Compound  Space group  System  Functional  Atomic volume [A^3/atom]
BaAuNiGa  R3m  -  HSE  24
Hf2InC MAX phase  P63/mmc  at 4 GPa  r²SCAN  17
Ga₂SeTe₂  Cc  under biaxial strain of -1.5% in the (010) plane  MACE-MPA-0 (machine-learned potential)  30
CoAg₃C₆P₆  P3̄1m  -  GGA-PBEsol  20
gamma-InSe  -  -  r2SCAN+D4  30
Ga₂Al₂N₃As  Cmm2  -  GGA-PBEsol  13
MgCu2Zn2O5  R3m  -  GGA-PBEsol  12
SrCa3Ag6In2  R3m  -  r²SCAN  23
BaSe₂S  P4̄2₁m  -1% uniaxial strain parallel to [100]  mBEEF  29
BeTe  F4̄3m  -  GGA-PBEsol  22
BaSrCdF₆  Imm2  -  r²SCAN  16
NaLiSnO3  C2  -  r²SCAN  13